titanium niobium vanadium nitride TiNbVN3 (Cm, No. 8)
functional: GGA-PBEsol
incompressibility: 318 GPa

silver scandium aluminum oxide Ag2ScAlO4 (P-6m2, No. 187), 2/2 SL
functional: GGA-PBEsol
incompressibility: 149 GPa

Sc-Ag-In compound Sc3AgIn2 (P4/mmm, No. 123)
functional: GGA-PBEsol
incompressibility: 79 GPa

Sr3Sc2Ag2O5Se2 (I4/mmm, No. 139)
functional: GGA-PBEsol
incompressibility: 91 GPa

Rh-Ni-Zn compound Rh2NiZn4 (I4/mmm, No. 139)
functional: GGA-PBEsol
incompressibility: 158 GPa

BaNi (P63/mmc)
functional: HSE
incompressibility: 34 GPa

Y-Pt-Al compound YPt2Al3 (P6/mmm, No. 191)
functional: GGA-PBEsol
incompressibility: 141 GPa

Fe-Rh compound FeRh4 (I4/m, No. 87)
functional: PET-OMat-S (machine-learned potential)
remark: not the ground state
incompressibility: 202 GPa